Task: estimate the AM05 result for SrNiP (space group P-6m2, no. 187) (in the unit cell of SrPtP) (remark: doubtful).
Answer: largest single-site spin moment (m_max) 0.000 μ_B

Task: estimate the r²SCAN+rVV10 result for MnPtO4 (space group P-1, no. 2).
Answer: largest single-site spin moment (m_max) 2.711 μ_B

Task: estimate the DFT-HSE06 result for ordered MnS0.5Te0.5 (space group Pmn21, no. 31) (P = 1.5 GPa).
Answer: largest single-site spin moment (m_max) 4.541 μ_B

Q: What does DFT-PBEsol give for MnGa2S4 (space group I-4, no. 82)?
A: The largest single-site spin moment (m_max) is 4.097 μ_B.